DFT results

Within HSE06, anti-NiAs-type niobium nitride (remark: doubtful: it includes the strain energy of another functional's geometry) is found to have a formation energy per atom of -1.32 eV atom⁻¹. As measured, NbN (phase not stated) has a formation enthalpy of -56.2 kcal/mol (298 K).
ZnPdCuSn (I$\bar{4}$m2, no. 119) was studied in LDA, where its formation energy per atom equals -0.24 eV atom⁻¹.